DFT results

- GaAl$_6$As$_7$ [I$\bar{4}$m2], neutral hydrogen interstitial defect (H$_\text{i}$), 28-atom supercell, elemental reference states: HSE06 (remark: doubtful: it includes the strain energy of another functional's geometry) defect formation energy 2.13 eV
- Ir$_7$Rh [Fm$\bar{3}$m], neutral rhodium vacancy (V$_\text{Rh}$), 32-atom supercell, Rh-rich conditions: PBEsol (remark: doubtful) defect formation energy 2.08 eV
- ordered IrGa$_{0.75}$Al$_{0.25}$ [P4/mmm], neutral aluminum on the gallium site (Al$_\text{Ga}$) (site 2 of 2), 32-atom supercell, elemental reference states: PET-MAD-S 1.6 (machine-learned potential) defect formation energy -1.17 eV
- K$_2$NaAg$_3$C$_6$N$_6$ [P$\bar{3}$1m], neutral silver vacancy (V$_\text{Ag}$), 36-atom supercell, elemental reference states: MACE-MPA-0 (machine-learned potential) defect formation energy 0.68 eV
- MgCu$_2$ [P6$_3$/mmc], neutral magnesium vacancy (V$_\text{Mg}$), 36-atom supercell, Cu-rich conditions: LDA (remark: doubtful: it includes the strain energy of another functional's geometry) defect formation energy 2.15 eV
- ordered Ge$_{0.75}$Si$_{0.25}$ [Cmcm], neutral silicon on the germanium site (Si$_\text{Ge}$) (next to 4 Ge), 32-atom supercell, Ge-rich conditions: GAM (remark: doubtful: it includes the strain energy of another functional's geometry) defect formation energy -0.35 eV
- TiVSi$_4$ [C2/m], neutral silicon vacancy (Vac$_\text{Si}$) (next to 4 Si, 1 Ti and 3 V), 36-atom supercell, elemental reference states: PET-OMAD-S (machine-learned potential) defect formation energy 0.87 eV
- Y$_4$Ag [I4/m], neutral native silver interstitial (Ag$_\text{i}$), 25-atom supercell, Ag-rich conditions: r²SCAN+SOC (remark: doubtful: it includes the strain energy of another functional's geometry) defect formation energy 0.65 eV